First-principles data

O-deficient site (V_O) with 2 F added, close to the a-Al₂O₃/a-InGaZnO₄ interface, 1.2 Å deep in a-Al₂O₃, measured from interface 1 | DFT-HSE06 (remark: one site in one model; includes a wider rearrangement of the stack; a lower structure may be missing; not checked against measurements) | BE (positive if bound) vs. 2 separate interstitial F 4.2 Å into a-Al₂O₃, EF set at the a-InGaZnO₄ VBM 0.63 eV | F binding energy, positive when bound, referenced to 2 separate F_i 4.2 Å into a-Al₂O₃, EF at mid-gap of a-InGaZnO₄ 0.63 eV | binding energy relative to 2 separated F interstitials 4.2 Å deep in amorphous Al₂O₃ (positive for binding), with the Fermi level at the a-InGaZnO₄ CBM 0.63 eV
cubic molybdenum (Im3̄m, No. 229), jump of one solute W atom into a neighboring Mo vacancy, migration path of 2.73 Å, initial-to-final site vector (0.5, 0.5, 0.5) in crystal coordinates | DFT-r2SCAN (remark: not checked against measurements) | energy barrier Eb 1.62 eV
orthorhombic Rh₂Si (Pnma, No. 62), Si on Rh's site paired with one Rh vacancy | r²SCAN + transition-state theory with r²SCAN vibrations (remark: this method missed its lab check on diffusion in compounds) | lg D of the migrating defect in the [001] direction (c axis), D in cm² s⁻¹, 300 °C -12.0
gaseous Al(EtCp), name: (ethylcyclopentadienyl)aluminium | B2GP-PLYP-D3(BJ)//ωB97X-D3(BJ) (remark: not checked against measurements) | vertical IE 7.70 eV | adiabatic ionisation potential (AIP) 7.37 eV